DFT results

Compound & Space group & Theory & Result \\
\hline
ordered MgZn2In1.5Ga0.5O6 & Pm & DFT-PBEsol & mean distance from In to its 5 nearest neighbours 2.120 Å; mean distance from Ga to its 5 nearest neighbours 2.093 Å \\
Ba2In2O5 & C2/m & DFT-HSE06 & mean distance from In to its 5 nearest neighbours 2.140 Å \\
Ba2InGaO5 & Cm & DFT-HSE06 & mean distance from In to its 5 nearest neighbours 2.119 Å; mean distance from Ga to its 5 nearest neighbours 1.985 Å \\